Simulation summary

| Crystal | Space group | Functional | Result |
|---|---|---|---|
| CsRbMoSeS2 | C2/m | r2SCAN+rVV10 | Rb quadrupolar coupling constant C_Q (absolute value) 7.76 MHz; highest pure quadrupole resonance frequency of rubidium 3.89 MHz; principal EFG component V_zz at the Mo site -6.18 ×10²¹ V/m²; Mo quadrupolar asymmetry parameter η_Q 0.58; Mo quadrupolar coupling constant C_Q (absolute value) 3.29 MHz; highest pure quadrupole resonance frequency of molybdenum 0.932 MHz |
| LaZn3As3 | P63/m | r2SCAN+rVV10 | Zn quadrupolar coupling constant C_Q (absolute value) 22.4 MHz; highest pure quadrupole resonance frequency of zinc 6.71 MHz; principal EFG component V_zz at the As site 5.50 ×10²¹ V/m²; As quadrupolar asymmetry parameter η_Q 0.85; As quadrupolar coupling constant C_Q (absolute value) 41.3 MHz; highest pure quadrupole resonance frequency of arsenic 23.0 MHz |
| Sc2RuGe | P4/mmm | r²SCAN | Ru quadrupolar coupling constant C_Q (absolute value) 13.7 MHz; highest pure quadrupole resonance frequency of ruthenium 4.11 MHz; principal EFG component V_zz at the Ge site -3.45 ×10²¹ V/m²; Ge quadrupolar asymmetry parameter η_Q 0.00; Ge quadrupolar coupling constant C_Q (absolute value) 16.3 MHz; highest pure quadrupole resonance frequency of germanium 2.72 MHz |
| MnPdSb6 | C2/m | r2SCAN+rVV10 | Pd quadrupolar coupling constant C_Q (absolute value) 16.3 MHz; highest pure quadrupole resonance frequency of palladium 4.86 MHz |